Calculated properties

Compound; Symmetry; Case; Theory; Remark; Result
4H-SiC; -; Hg-on-Si substitution (Hg_Si), 4H polytype, charge +1, spin 3/2, on the hexagonal site of Si, about C3v symmetry, nucleus: C with 4 Si at 1.88 to 1.89 Å, 2.88 Å from the atom with the most spin, mean of 6 alike; hybrid DFT (HSE06); -; "isotropic ¹³C hyperfine coupling a 3.77 MHz; axial ¹³C hyperfine coupling b (A∥ = a + 2b) 1.57 MHz; net spin on the atom (in its Voronoi cell) 0.042 electrons; net s spin on the atom (in its PAW sphere) 0.002 electrons; net p spin on the atom (in its PAW sphere) 0.024 electrons"
monoclinic ZrO2; P21/c; Tc-on-Zr substitution (Tc_Zr), spin-polarized, total moment 2 μB at charge state +1 and 3 μB at charge state 0; DD-r2SCAN; "the host also self-traps holes; from an extrapolated curve; such barriers missed their lab check, and real ones can be far lower"; classical capture barrier from the configuration-coordinate curves (hole capture at charge 0) 0.21 eV
zinc-blende GaAs; F-43m; As-Zn pair (As_Ga–Zn_Ga), charge state +1; DFT (r2SCAN); -; "Bader charge of As (one atom 1.4 Å from the defect's centre) -0.41 e; Bader charge of As (one atom 2.0 Å from the defect's centre) 0.07 e; Bader charge of As (mean over 2 atoms 3.2 Å from the defect's centre, the lower in value of 2 sorts there) -0.67 e; Bader charge of As (mean over 2 atoms 3.2 Å from the defect's centre, the higher in value of 2 sorts there) -0.43 e; Bader charge of Ga (mean over 4 atoms 3.5 Å from the defect's centre) 0.66 e; Bader charge of As (one atom 4.2 Å from the defect's centre) -0.67 e"
Hdmap adsorbed on Al-terminated NiAl(100); -; Hdmap: 1-dimethylamino-2-propanol; detailed balance with unit sticking on optB88-vdW//rev-vdW-DF2; the same calculation in rev-vdW-DF2 missed its lab check on binding energies; "log10 of the desorption rate constant in s⁻¹ (200 °C) 1.3; log10 of the desorption rate constant in s⁻¹ (300 °C) 4.3; log10 of the desorption rate constant in s⁻¹ (400 °C) 6.4"
baddeleyite-type HfO2; -; Lu-Ta pair (Lu_Hf–Ta_Hf), charge +1, spin 1/2, about C1 symmetry, nucleus: O with 1 Ta at 1.91 Å, 1 Hf at 2.19 Å and 1 Lu at 2.20 Å, 2.85 Å from the atom with the most spin; hybrid DFT (HSE06); -; "principal ¹⁷O hyperfine value (smallest in size) -0.79 MHz; principal ¹⁷O hyperfine value (middle in size) -1.11 MHz; principal ¹⁷O hyperfine value (largest in size) -14.7 MHz; core-polarization part of the isotropic ¹⁷O hyperfine coupling 3.73 MHz"
OH-terminated amorphous InGaZnO4 (6.9 OH nm⁻²); -; band of the bend of OH bonded to two Zn (one mode per cell) at the reacting site after the step O-H* + WF6 → O-WF5* + HF, cell covering 1.2 square nanometres; r2SCAN+rVV10; "not checked against measurements; one small patch, and a learned potential made the glass; the product may have lower forms"; infrared intensity (per cell, field normal to the surface) 0.2 km/mol
Sn at the coincidence interface of Rh(111) with β-Si3N4(0001); -; substituting on the most open Rh site, one solute atom per 1.56 nm², matched at 25:3 surface cells, rotated by 30°, Si3N4 strained by 2% and 2%; DFT (r2SCAN); "not checked against measurements; an idealized interface, with no sites tried inside the Si3N4"; segregation energy from a substitutional site in bulk Rh (negative if bound) -0.51 eV
θ-Al2O3; -; N-H pair (N_O–H_i), charge +1, spin 1/2, on the O site with 3 Al at a mean 1.79 Å, about C1 symmetry, nucleus: Al with 3 O at 1.75 to 1.79 Å and 1 N at 1.83 Å, 1.83 Å from the atom with the most spin; r2SCAN on HSE06 geometries; this charge is never the stable one; "quadrupole coupling eQVzz/h of ²⁷Al 5.56 MHz; net spin on the atom (in its Voronoi cell) 0.001 electrons"
O interstitial in amorphous In-Ga-Zn-O (In:Ga:Zn = 1:1:2); -; where the defect of charge 0 is a peroxide species, first O coordinated to Ga at 1.93 Å and Zn at 2.04 Å, second to Ga at 1.89 Å and Zn at 1.97 Å, E_F at the bottom of the conduction band, with respect to 1/2 O2; HSE06 (relaxed in HSE06); "a learned potential made the glass; not checked against measurements, and a related check on crystals missed; one site in one model"; "formation energy (charge -1) -0.17 eV; formation energy (charge -2) -1.76 eV"
gaseous FeCl2(CO)4; -; name: tetracarbonyldichloroiron; binary-encounter-Bethe (BEB) theory on G0W0 levels//ωB97X-D3(BJ); not checked against measurements; "electron-impact ionization rate coefficient (Maxwellian electrons, kT = 2 eV) 4.9e-16 m³/s; electron-impact ionization rate coefficient (Maxwellian electrons, kT = 3 eV) 3.9e-15 m³/s; electron-impact ionization rate coefficient (Maxwellian electrons, kT = 5 eV) 2.5e-14 m³/s; electron-impact ionization rate coefficient (Maxwellian electrons, kT = 10 eV) 1.4e-13 m³/s"
(101) surface of α-cristobalite SiO2 with 4.9 Q³ silanols/nm²; -; "band of the O-H stretch of weakly hydrogen-bonded OH bonded to Si (the lower in wavenumber of 2 such; one mode per cell) at the reacting site before the step O-HfI3* + H → O-HfI2* + HI (earlier: HfI4 binds at O-H and loses I as HI), cell covering 1.6 square nanometres"; rev-vdW-DF2; such values missed their lab check in r2SCAN+rVV10; harmonic wavenumber 3459 cm-1
Si3H8* → SiH3SiH2* + SiH3* step on Si-terminated C54 TiSi2(111) at an F pre-coverage of 15.4 nm⁻²; -; 1.36 nm² of surface per periodic cell; r2SCAN+rVV10//rev-vdW-DF2; "the same calculation in rev-vdW-DF2 missed its lab check on clean surfaces' barriers; the surface itself rearranges; the layer rearranges into a lower form than its reference; an adsorbed state may be short-lived; it may split as it lands; the layer has a lower arrangement that the search missed; counts from the reactant's rearranged layer; the top may be too high, as its layer is in a higher form than the reactant's; may include a further rebuilding of the surface; only an estimate, as no saddle converged"; activation barrier from the adsorbed reactant 2.72 eV
the reactant complex of the gas-phase protolysis Hf(N(CH3)2)4 + HCOOH → Hf(N(CH3)2)3(HCOO) + HN(CH3)2; -; singlet; ωB97X-D3(BJ); -; "Hf-N distance (bond that the reaction breaks) 2.13 Å; Hf-N Mayer bond order (bond that the reaction breaks) 0.76; H-O distance (bond that the reaction breaks) 1.04 Å; H-O Mayer bond order (bond that the reaction breaks) 0.79; Hf-O distance (bond that the reaction forms) 3.63 Å; Hf-O Mayer bond order (bond that the reaction forms) 0.05"
clean AlN(10-10); -; ordered monolayer of the carboxylic acid C12H24O2 (R-COOH → RCOO* + H*, R = undecyl, H* on a surface anion), Γ = 2.59 molecules nm⁻², 2/cell; optB88-vdW on rev-vdW-DF2 geometries; not checked against measurements; reaction energy per molecule (from the uncoated surface and the gas, negative if favourable) -5.75 eV
thermal ALD of Ir on Ir(211) from Ir(C2H4)2(acac), then O2; -; doses: 10 Pa for 2 s then 100 Pa for 10 s, with 5 s purges, acac: acetylacetonate; a mean-field microkinetic model on RPBE//rev-vdW-DF2 (worse than guessing on published processes); "this model missed its lab check; every site acts as a step edge in the model; the model has no sink for the precursor's carbon, so any that stays limits growth; crowding rests on a rough rule; etching; that may be false, as this functional puts deposition too far uphill; etching may be this functional's error"; "net Ir growth per cycle (300 °C) -4600 atoms/nm²; net Ir growth per cycle (400 °C) -23000 atoms/nm²"
GaN(0001), with NH2 on three in four of the top Ga atoms and NH3 on the rest, after replacing 1.0 NH2 per nm² by Br; -; reaction NH2(surface) + 1/2 Br2(g) → Br(surface) + 1/2 N2(g) + H2(g), 1.05 nm² cell; r2SCAN+rVV10; "not checked against measurements; the polar slab has an unscreened field"; mean reaction energy (from zero up to this coverage) -0.81 eV
Ru; P63/mmc; pair of boron and carbon interstitials, supercell of 96 sites, pair distance 3.51 Å, 1 shared host neighbour, B with 6 and C with 6 neighbouring Ru; RPBE on rescaled r2SCAN geometries; "not checked against measurements; may not be converged with the cell's size"; binding energy (positive if they attract) -0.051 eV
the reaction Mo(CH2CHCH2)Cp(CO)2* + O* → Mo(CH2CCH2)Cp(CO)2* + OH* on Mo(111); -; -; RPBE//rev-vdW-DF2; this method puts whole depositions too far uphill; reaction energy (each species adsorbed separately) -0.13 eV
rutile SnO2; P42/mnm; Rh on Sn's site, net spin 1 μB at charge 0 and 0 μB at charge -1; DD-r2SCAN; such values missed their lab check; "vertical emission energy if radiative (electron capture at charge 0) 0.61 eV; vertical photoionization energy (electron release from charge -1) 2.06 eV; vertical emission energy if radiative (hole capture at charge -1) 1.93 eV; vertical photoionization energy (hole release from charge 0) 3.38 eV"
gaseous TeHF; -; name: fluorohydridotellurium; binary-encounter-Bethe (BEB) theory on G0W0 levels//ωB97X-D3(BJ); this method missed its lab check; peak total electron-impact ionization cross section 6.41 Å²
non-crystalline Ga-Zn oxide of metal composition Ga:Zn = 2:1; -; "O atom (bonded to 2 Ga and 1 Zn; 2.78 Å from the defect) at interstitial H (charge -1; as H on metal; nearest metals Ga at 1.6 Å, Zn at 2.1 Å, Zn at 2.8 Å, Ga at 2.9 Å and Zn at 3.5 Å)"; LAK on r2SCAN geometries; "such values missed their lab check; a learned potential made the glass; usually not the lowest form at this charge; includes a lasting rearrangement of the glass"; quadrupole coupling C_Q of ¹⁷O 5.33 MHz
AlAs; F-43m; Al-site Mg at the 90° As-core Shockley partial, Burgers vector 1/6⟨112⟩, line along ⟨110⟩, glide plane (111), core structure: glide set, with the double-period reconstruction, one defect per 16.1 Å of line; HSE06 on r2SCAN geometries; not checked against measurements; "most stable charge state (at the core, Fermi level at mid-gap) -1 e; most stable charge state (in the bulk, Fermi level at mid-gap) -1 e"
clean Si(111)-2×2 with adatoms; -; band of the wag of AsH2 bonded to Si (one mode per cell) at the reacting site after the step AsH3(g) → AsH2* + H* (at an adatom and the nearest rest atom (bare Si and bare Si)), 1.5 nm² cell; r2SCAN+rVV10; the product may have lower forms; "harmonic wavenumber 565 cm-1; harmonic wavenumber with D in place of H 414 cm-1"
a single S adatom on W(211); -; -; transition-state theory on r2SCAN+rVV10 with PBEsol's prefactor; "this method missed its lab check on barriers; the program warned about an electronic state; the slab's magnetism may be an artefact"; "rate per path of hopping in the second easiest direction (25 °C) 160000 s⁻¹; rate per path of hopping in the second easiest direction (100 °C) 5.7e+06 s⁻¹; rate per path of hopping in the second easiest direction (250 °C) 3.4e+08 s⁻¹; rate per path of hopping in the second easiest direction (400 °C) 3.2e+09 s⁻¹"